Ti6ZnGa (Pm-3) / PBEsol / lowest zone-center optical phonon frequency (negative if imaginary): 146.7 cm-1 / total EPC strength λ: 0.189 / 300 K electron mean free path: 8.322 nm
Cd2AsCl (I-42d) / HSE06 / lowest zone-center optical phonon frequency (negative if imaginary): 26.10 cm-1
wurtzite gallium(III) nitride (P6_3mc), +6.75% shear strain between [1-100] and [11-20] / Stillinger-Weber (force field) / lowest zone-center optical phonon frequency (negative if imaginary): 168.1 cm-1
orthorhombic V4ReMo3 (Fmmm) / HISS / lowest zone-center optical phonon frequency (negative if imaginary): 165.5 cm-1
tetragonal LaAgTe (P4/nmm), +1.5% uniaxial strain along [100] / PBEsol / lowest zone-center optical phonon frequency (negative if imaginary): 32.49 cm-1
orthorhombic ScIrGa2 (Cmcm) / PET-OMat-S (machine-learned potential) / lowest zone-center optical phonon frequency (negative if imaginary): 69.95 cm-1
trigonal CsKRb2Te2 (P-3m1) / vdW-DF / lowest zone-center optical phonon frequency (negative if imaginary): 41.64 cm-1
rhombohedral In2PbI6 (R3) / PET-MAD-S 1.6 (machine-learned potential) / lowest zone-center optical phonon frequency (negative if imaginary): 28.25 cm-1
Ba2SrPbSe4 (P2/m) / r²SCAN / lowest zone-center optical phonon frequency (negative if imaginary): 32.00 cm-1 / ⟨ε∞⟩: 5.980 / directionally averaged long-wavelength refractive index: 2.445
trigonal Ga3AlN2P2 (P3m1), on the lattice of Ga3AlN2As2 / r²SCAN / lowest zone-center optical phonon frequency (negative if imaginary): 72.59 cm-1
monoclinic BaAu2SnS2Se2 (C2), on the lattice of BaAg2SnS2Se2 / PET-OMAD-S (machine-learned potential) / lowest zone-center optical phonon frequency (negative if imaginary): 33.60 cm-1
orthorhombic Au7Cu (Fmmm) / EAM (force field) / lowest zone-center optical phonon frequency (negative if imaginary): 50.92 cm-1